Calculated properties

| crystal | case | method | remark | harmonic wavenumber [cm-1] |
|---|---|---|---|---|
| (101) surface of α-cristobalite SiO2 with 4.9 Q³ silanols/nm² | band of the O-H stretch of hydrogen-bonded OH bonded to Si (one mode per cell) at the reacting site before the step O-HfCl2(OH)* + H2O → O-HfCl(OH)2* + HCl (earlier: HfCl4 binds at O-H and loses Cl as HCl, then H2O replaces the grafted group's Cl with OH, releasing HCl), cell covering 1.6 square nanometres | GGA-PBEsol | such values missed their lab check in r2SCAN+rVV10 | 3144 |